Compound, Space group, System, Functional, Remark, Result, experimental value
NbMoCo, "P3m1, trigonal", -, MACE-MPA-0 (machine-learned potential), -, lowest optical phonon frequency at Γ (imaginary shown as negative) 55.74 cm⁻¹, -
Zr4MoN5, "R-3m, rhombohedral", -, PET-OMat-S (machine-learned potential), -, lowest optical phonon frequency at Γ (imaginary shown as negative) 101.9 cm⁻¹, -
BaMg2Si2O7, "C2/c, monoclinic", -, rigid-ion Morse (force field), -, lowest optical phonon frequency at Γ (imaginary shown as negative) 57.24 cm⁻¹, -
Ba2PVN4, "P4mm, tetragonal", -, SevenNet-l3i5 (machine-learned potential), -, lowest optical phonon frequency at Γ (imaginary shown as negative) -510.8 cm⁻¹, -
RbSrRhF6, "F-43m, cubic", -, DFT-LDA, -, lowest optical phonon frequency at Γ (imaginary shown as negative) -77.31 cm⁻¹, -
ZnScBi, "P4/nmm, tetragonal", -, MACE-MPA-0 (machine-learned potential), doubtful: it relaxed to a cell whose proportions differ from the given one's by over 8%, lowest optical phonon frequency at Γ (imaginary shown as negative) 54.01 cm⁻¹, -
CoNi12Au3, "P4/mmm, tetragonal", -, PET-OMat-S (machine-learned potential), -, lowest optical phonon frequency at Γ (imaginary shown as negative) 62.22 cm⁻¹, -
Ni2CuTi5, Imm2, -, DFT (PBEsol), -, lowest optical phonon frequency at Γ (imaginary shown as negative) 71.91 cm⁻¹, -
NaPbRhH6, "F-43m, cubic", -, MACE-MPA-0 (machine-learned potential), -, lowest optical phonon frequency at Γ (imaginary shown as negative) 61.17 cm⁻¹, -
In2GaAl2P5, "I-4m2, tetragonal", -, DFT (PBEsol), -, lowest optical phonon frequency at Γ (imaginary shown as negative) 58.21 cm⁻¹, -
Pb2SnZrO6, "P4/mmm, tetragonal", -, MACE-MPA-0 (machine-learned potential), -, lowest optical phonon frequency at Γ (imaginary shown as negative) -124.2 cm⁻¹, -
Zr7W6O30, "P3, trigonal", in the Ti7W6O30 lattice, r2SCAN meta-GGA, -, lowest optical phonon frequency at Γ (imaginary shown as negative) 46.23 cm⁻¹, -
36H-SiC, "P3m1, trigonal", "+1% biaxial strain in (0001), no Poisson relaxation", DFT (PBEsol), -, lowest optical phonon frequency at Γ (imaginary shown as negative) 25.80 cm⁻¹; average ε_∞ 7.233; directionally averaged long-wavelength refractive index 2.689; Δn (n_e − n_o) 0.033, "unstrained SiC (phase not stated): electronic permittivity 6.7 (approximate), refractive index 2.67 (infrared), size of the birefringence 0.043 (single crystal, at 589 nm)"
Fe7Co5MnNi, "P4mm, tetragonal", -, PET-OMat-S (machine-learned potential), -, lowest optical phonon frequency at Γ (imaginary shown as negative) 60.98 cm⁻¹, -
Ca2Hf2Ni11Pd, "I4/mmm, tetragonal", -, SevenNet-0 (machine-learned potential), -, lowest optical phonon frequency at Γ (imaginary shown as negative) 79.68 cm⁻¹, -
Hg2CdSTe2, "I-4m2, tetragonal", -, r2SCAN meta-GGA, -, lowest optical phonon frequency at Γ (imaginary shown as negative) 17.90 cm⁻¹, -
CdSnO3, R32, -, PBEsol+D3(BJ), -, lowest optical phonon frequency at Γ (imaginary shown as negative) 95.04 cm⁻¹, -
CoNi7, I4/mmm, -, PET-OMat-S (machine-learned potential), -, lowest optical phonon frequency at Γ (imaginary shown as negative) 153.4 cm⁻¹, -
beta-InSe, P63/mmc, "+2% uniaxial strain along [0001], other dimensions held", rVV10, -, lowest optical phonon frequency at Γ (imaginary shown as negative) 13.43 cm⁻¹, -
Cu2CoAlO4, "P-3m1, trigonal", -, CHGNet 0.3.0 (machine-learned potential), -, lowest optical phonon frequency at Γ (imaginary shown as negative) 39.24 cm⁻¹, -
C3H9In, P42/n, at 4.5 GPa, PET-OMat-S+D3(BJ) (machine-learned potential), -, lowest optical phonon frequency at Γ (imaginary shown as negative) -154.8 cm⁻¹, -
Ba2CoPO6, Fm-3m, -, MACE-MPA-0 (machine-learned potential), -, lowest optical phonon frequency at Γ (imaginary shown as negative) -124.0 cm⁻¹, -
Ag5Sn, "R32, rhombohedral", -, AM05, -, lowest optical phonon frequency at Γ (imaginary shown as negative) 72.20 cm⁻¹, -
TaCo3B2, "P6/mmm, hexagonal", -, HSE12s, -, lowest optical phonon frequency at Γ (imaginary shown as negative) 100.1 cm⁻¹, -
TiFeCoIn, F-43m, -, PET-OMat-S (machine-learned potential), -, lowest optical phonon frequency at Γ (imaginary shown as negative) 218.0 cm⁻¹, -
Cd2Ru3O8, "C2/m, monoclinic", -, r2SCAN meta-GGA, "doubtful: the run may have ended in a false, metastable or unconverged electronic or spin state", lowest optical phonon frequency at Γ (imaginary shown as negative) -660.5 cm⁻¹, -
Rh4Ni, "R-3m, rhombohedral", -, PET-OMat-S (machine-learned potential), -, lowest optical phonon frequency at Γ (imaginary shown as negative) 77.35 cm⁻¹, -
HfNbAg, "I4mm, tetragonal", -, r2SCAN meta-GGA, -, lowest optical phonon frequency at Γ (imaginary shown as negative) 85.73 cm⁻¹, -
K2O, -, sheet, DFT (PBEsol), -, lowest optical phonon frequency at Γ (imaginary shown as negative) 130.1 cm⁻¹, -
Cs2RbRhO6, "Fm-3m, cubic", -, PET-OMat-S (machine-learned potential), -, lowest optical phonon frequency at Γ (imaginary shown as negative) 50.35 cm⁻¹, -
PdAu2In4, R-3m, -, SevenNet-l3i5 (machine-learned potential), -, lowest optical phonon frequency at Γ (imaginary shown as negative) 37.22 cm⁻¹, -
SrCuIn3, "I4mm, tetragonal", -, HSE06 hybrid DFT, -, lowest optical phonon frequency at Γ (imaginary shown as negative) 64.44 cm⁻¹, -